Within GW (G0W0 from HSE06), Zn2PbSe4 (I-4) is found to have a calculated energy gap of 1.1 eV.
Within r2SCAN+rVV10, Mn3GeTe4 (I-42m) (remark: not the ground state) is found to have a calculated energy gap of 0.3 eV.
Within DFT-LDA, Sn2Pt2S3Se5 (Pm, No. 6) is found to have a calculated energy gap of 0.2 eV.
Within rSCAN, Ti3Re8Al (P3m1, No. 156) (+3% (0001) biaxial strain) is found to have a calculated energy gap of 0.0 eV.
O (P42/mnm) (at 1.5 GPa) was studied in LDA+SOC, where its calculated energy gap equals 0.4 eV.
B4NP2As (P3m1, No. 156) (at 5 GPa) was studied in r2SCAN meta-GGA, where its calculated energy gap equals 0.0 eV.
Ga5N3O3 (Pmm2, No. 25) (constrained to the Al5N3O3 lattice) was studied in HLE16, where its calculated energy gap equals 2.8 eV.
Within BEEF-vdW, PtPdNi6Si4 (Pm, No. 6) is found to have a calculated energy gap of 0.0 eV.
Within DFT (PBEsol), MgMn4S3Se2 (R3m, No. 160) (remark: not the ground state) is found to have a calculated energy gap of 0.0 eV.
Within DFT (PBEsol), La2YBiTe2 (Imm2, No. 44) (uniaxial [001] strain of -1.2%) is found to have a calculated energy gap of 0.0 eV.
Li2InGaTe4 (I-42m, No. 121) was studied in HSE06 hybrid DFT, where its calculated energy gap equals 1.6 eV.
Within DD-r2SCANH, SrCaGeO4 (Cmcm, No. 63) is found to have a calculated energy gap of 5.9 eV.